DFT results

crystal & space group & case & theory & remark & result \\
\hline
MgGeP2 & I-42d & holes & r2SCAN + spin-orbit coupling & - & peak relaxation-time-normalized power factor at room temperature 14 ×10¹⁰ W/(m K² s); peak relaxation-time-normalized power factor at 600 K 41 ×10¹⁰ W/(m K² s); peak relaxation-time-normalized power factor at 900 K 63 ×10¹⁰ W/(m K² s) \\
Se2S & C2 & electrons & r2SCAN + spin-orbit coupling & - & peak τ-scaled power factor σS²/τ at room temperature under the constraint abs(S) ≥ 100 μV K⁻¹ 9.3 ×10¹⁰ W/(m K² s) \\
Ag2InAlTe4 & I-4 & electrons & r2SCAN + spin-orbit coupling & - & peak τ-scaled power factor σS²/τ at room temperature under the constraint abs(S) ≥ 100 μV K⁻¹ 1.3 ×10¹⁰ W/(m K² s); peak τ-scaled power factor σS²/τ at 600 K under the constraint abs(S) ≥ 100 μV K⁻¹ 7.3 ×10¹⁰ W/(m K² s) \\
CdGa2SnAs4 & I-42m & electrons & r2SCAN + spin-orbit coupling & The undoped crystal's own electrons and holes change the coefficient by 10 μV/K or more up to 10¹⁸ per cm³ at 600 K and up to 10¹⁸ at 900 K, and the second set's often at heavier doping and lower temperature too. Those values hang on the gap, and on giving electrons and holes the same relaxation time. r2SCAN usually makes a gap too narrow. HSE06 gives these bands a gap of 0.57 eV & peak relaxation-time-normalized power factor at room temperature 0.56 ×10¹⁰ W/(m K² s); peak relaxation-time-normalized power factor at 600 K 2.3 ×10¹⁰ W/(m K² s); peak relaxation-time-normalized power factor at 900 K 7.1 ×10¹⁰ W/(m K² s) \\
MgGaAlTeSe3 & P1 & electrons & HSE06 + spin-orbit coupling & - & peak relaxation-time-normalized power factor at room temperature 5.1 ×10¹⁰ W/(m K² s); peak relaxation-time-normalized power factor at 600 K 17 ×10¹⁰ W/(m K² s); peak relaxation-time-normalized power factor at 900 K 33 ×10¹⁰ W/(m K² s) \\
Sb2TeSe2 & R-3m & electrons & r2SCAN + spin-orbit coupling & The undoped crystal's own electrons and holes change the coefficient by 10 μV/K or more up to 10¹⁸ per cm³ at 600 K and up to 10¹⁹ at 900 K, and the second set's often at heavier doping and lower temperature too. Those values hang on the gap, and on giving electrons and holes the same relaxation time. r2SCAN usually makes a gap too narrow. HSE06 gives these bands a gap of 0.50 eV & peak relaxation-time-normalized power factor at room temperature 20 ×10¹⁰ W/(m K² s); peak relaxation-time-normalized power factor at 600 K 47 ×10¹⁰ W/(m K² s); peak relaxation-time-normalized power factor at 900 K 77 ×10¹⁰ W/(m K² s) \\
BaYCuS3 & Cmcm & electrons & HSE06 + spin-orbit coupling & - & peak relaxation-time-normalized power factor at room temperature 3.5 ×10¹⁰ W/(m K² s); peak relaxation-time-normalized power factor at 600 K 9.9 ×10¹⁰ W/(m K² s); peak relaxation-time-normalized power factor at 900 K 18 ×10¹⁰ W/(m K² s) \\
ordered CdTe0.5S0.5 & I-42d & holes & HSE06 + spin-orbit coupling & - & peak τ-scaled power factor σS²/τ at room temperature under the constraint abs(S) ≥ 100 μV K⁻¹ 5.6 ×10¹⁰ W/(m K² s) \\
RbCu3S2 & C2/m & electrons & r2SCAN + spin-orbit coupling & The undoped crystal's own electrons and holes change the coefficient by 10 μV/K or more up to 10¹⁸ per cm³ at 900 K, and the second set's often at heavier doping and lower temperature too. Those values hang on the gap, and on giving electrons and holes the same relaxation time. r2SCAN usually makes a gap too narrow. HSE06 gives these bands a gap of 1.54 eV & peak relaxation-time-normalized power factor at room temperature 2.1 ×10¹⁰ W/(m K² s); peak relaxation-time-normalized power factor at 600 K 9.2 ×10¹⁰ W/(m K² s); peak relaxation-time-normalized power factor at 900 K 21 ×10¹⁰ W/(m K² s) \\
lead carbodiimide & Pnma & electrons & HSE06 + spin-orbit coupling & - & peak relaxation-time-normalized power factor at room temperature 6.9 ×10¹⁰ W/(m K² s); peak relaxation-time-normalized power factor at 600 K 17 ×10¹⁰ W/(m K² s); peak relaxation-time-normalized power factor at 900 K 27 ×10¹⁰ W/(m K² s) \\
ZB indium monoarsenide & - & electrons & r2SCAN + spin-orbit coupling & The undoped crystal's own electrons and holes change the coefficient by 10 μV/K or more up to 10¹⁸ per cm³ at 600 K and up to 10¹⁸ at 900 K, and the second set's often at heavier doping and lower temperature too. Those values hang on the gap, and on giving electrons and holes the same relaxation time. r2SCAN usually makes a gap too narrow. HSE06 gives these bands a gap of 0.32 eV & peak relaxation-time-normalized power factor at room temperature 0.41 ×10¹⁰ W/(m K² s); peak relaxation-time-normalized power factor at 600 K 1.5 ×10¹⁰ W/(m K² s); peak relaxation-time-normalized power factor at 900 K 3.1 ×10¹⁰ W/(m K² s) \\
ordered CaTe0.8Se0.2 & Immm & holes & r2SCAN + spin-orbit coupling & - & peak τ-scaled power factor σS²/τ at room temperature under the constraint abs(S) ≥ 100 μV K⁻¹ 4.2 ×10¹⁰ W/(m K² s) \\
ordered GaSb0.5P0.5 & I-42d & holes & r2SCAN + spin-orbit coupling & The undoped crystal's own electrons and holes change the coefficient by 10 μV/K or more up to 10¹⁸ per cm³ at 900 K, and the second set's often at heavier doping and lower temperature too. Those values hang on the gap, and on giving electrons and holes the same relaxation time. r2SCAN usually makes a gap too narrow. HSE06 gives these bands a gap of 1.53 eV & peak relaxation-time-normalized power factor at room temperature 7.1 ×10¹⁰ W/(m K² s); peak relaxation-time-normalized power factor at 600 K 27 ×10¹⁰ W/(m K² s); peak relaxation-time-normalized power factor at 900 K 54 ×10¹⁰ W/(m K² s) \\
Ti4SnO10 & P-1 & holes & r2SCAN + spin-orbit coupling & - & peak relaxation-time-normalized power factor at room temperature 5.2 ×10¹⁰ W/(m K² s); peak relaxation-time-normalized power factor at 600 K 14 ×10¹⁰ W/(m K² s); peak relaxation-time-normalized power factor at 900 K 22 ×10¹⁰ W/(m K² s) \\
Mg2Al2S5 & P-3m1 & electrons & r2SCAN + spin-orbit coupling & - & peak relaxation-time-normalized power factor at room temperature 21 ×10¹⁰ W/(m K² s); peak relaxation-time-normalized power factor at 600 K 54 ×10¹⁰ W/(m K² s); peak relaxation-time-normalized power factor at 900 K 86 ×10¹⁰ W/(m K² s) \\
YSiTe3 & P-31m & holes & HSE06 + spin-orbit coupling & - & peak relaxation-time-normalized power factor at room temperature 7.6 ×10¹⁰ W/(m K² s); peak relaxation-time-normalized power factor at 600 K 22 ×10¹⁰ W/(m K² s); peak relaxation-time-normalized power factor at 900 K 33 ×10¹⁰ W/(m K² s) \\